Computed values

With HISS, we obtain for a Ru dopant on a Hf site (Ru_{Hf}) in monoclinic HfO2 [P21/c] (total magnetization (μB): 1 for q = -3, 0 for q = -4, metastable minimum for q = -3) (remark: one charge is never the lowest (negative U); a lower electronic state was found; such values missed their lab check) an E_rel (q = -3, from the q = -4 geometry) of 1.88 eV and an E_rel (q = -4, from the q = -3 geometry) of 2.01 eV.

With hybrid DFT (HSE06), we obtain for interstitial K in alpha-quartz SiO2 [P3221] (net spin 1 μB at charge 0 and 0 μB at charge -1, in a metastable form at charge 0) (remark: one charge is never the lowest (negative U); such values missed their lab check) an E_rel (q = 0, from the q = -1 geometry) of 2.51 eV, a S (q = 0, from the q = -1 geometry) of 97, an effective phonon energy at charge 0, 0/-1 configuration coordinate of 23 meV, an E_rel (q = -1, from the q = 0 geometry) of 1.91 eV, a S (q = -1, from the q = 0 geometry) of 60 and an effective phonon energy at charge -1, 0/-1 configuration coordinate of 27 meV.